Within r2SCAN meta-GGA, a dilute Al impurity in α-titanium in P6_3/mmc is found to have a solution energy of Al on the Ti site of -0.99 eV, a solution energy of Al on the Ti site at saturation of 0.20 eV, an Al_Ti defect relaxation volume ΔV_rel of -2.5 Å³ and an E_b(Al_Ti–vacancy) of 0.01 eV.